Computed values

Crystal  Space group  System  Functional  Calculated bandgap [eV]
La3Pt3Ge  P-1  (010) surface, 10.9 Å film  DFT-PBEsol  0.0
MnPdPtO6  P312  -  PBEsol+DMFT  1.4
(100) HfGeTe surface  P4/nmm  3.8 Å film  DFT-PBEsol  0.0
YCu2As2  P-3m1  -  DFT-PBEsol  0.0